DFT results

compound & case & functional & remark & ⁶⁹Ga quadrupole coupling constant [MHz] & local spin population from Voronoi analysis [electrons] \\
\hline
α-GaN & silicon-on-nitrogen substitution (Si_N), charge 0, spin 1/2, about C1 symmetry, nucleus: Ga with 4 N at 1.92 to 1.95 Å, 5.0 Å from the atom with the most spin & r2SCAN on HSE06 geometries & - & -7.21 & 0.006 \\
β-Ga2O3 & carbon–nitrogen defect pair (C_O–N_O), charge 0, spin 1/2, on the O site with 3 Ga at a mean 1.87 Å and the O site with 3 Ga at a mean 1.87 Å, about Cs symmetry, nucleus: Ga with 4 O at 1.84 to 1.87 Å, 4.75 Å from the atom with the most spin, mean of 2 alike & r2SCAN on HSE06 geometries & this charge is never the stable one & 15.0 & 0.003 \\